Simulation summary

| crystal | space group | theory | remark | density of states within about 0.4 eV of the Fermi energy [states/eV per atom] |
|---|---|---|---|---|
| ordered Mg1.5Zn0.5Au | P4/mmm, tetragonal | HSE12s | doubtful | 0.234 |